First-principles data

FeAs2O (Pmc21), -2.4% uniaxial strain along [100] by r2SCAN+D3(BJ) → longest O bond length in the first coordination shell 1.915 Å, mean transverse normal strain 0.824 %